Simulation summary

- CuLaPd<sub>4</sub> (space group P-6m2, No. 187): DFT-r2SCAN real relative permittivity (n² − k²) at 633 nm -1.3, imaginary permittivity ε″ at 633 nm 26
- TlPbCeBr6 (space group P-31c): r2SCAN+U depth of the opposite-spin VBM below the overall VBM 0.68 eV, width of the fully spin-polarized energy window above the CBM 0.84 eV
- Mg<sub>4</sub>PdSr (space group Pmma, No. 51): DFT-r2SCAN atomic volume 25.0 Å3/atom
- Sr3MgRh2O9 (space group P-3m1): DFT-r2SCAN plasma energy ħω_p 1.70 eV, rms electron group velocity at E<sub>F</sub> 2.59 ×10⁵ m/s, ρλ 44.8 ×10⁻¹⁶ Ω m², smallest principal plasma frequency 0.10 eV, maximum plasma energy ħω_p 2.08 eV, electrical resistivity times electron mean free path (ρ·λ) for transport along the best axis 29.9 ×10⁻¹⁶ Ω m²
- Al<sub>2</sub>FeMgRh<sub>4</sub> (space group P4/mmm, No. 123): DFT-r2SCAN stiffness coefficient c<sub>11</sub> 345 GPa, stiffness coefficient c<sub>12</sub> 116 GPa, stiffness coefficient c<sub>13</sub> 123 GPa, stiffness coefficient c<sub>33</sub> 324 GPa, stiffness coefficient c<sub>44</sub> 116 GPa, stiffness coefficient c<sub>66</sub> 101 GPa
- Ga<sub>2</sub>ScSrZn<sub>2</sub> (space group P-3m1, No. 164): DFT-r2SCAN G-modulus 45.9 GPa, Young's modulus 110 GPa, Poisson coefficient 0.20, ρ 5.34 g/cm3, inverse volume compressibility 59.5 GPa, A^U 0.54
- B<sub>4</sub>V<sub>3</sub>Zr (space group Pmm2, No. 25): DFT-r2SCAN atomic volume 10.1 Å3/atom
- MgPd<sub>6</sub>Te (space group P4/mmm, No. 123): DFT-r2SCAN average net Bader charge per Mg atom 1.61 e, average net Bader charge per Pd atom -0.34 e, average net Bader charge per Te atom 0.43 e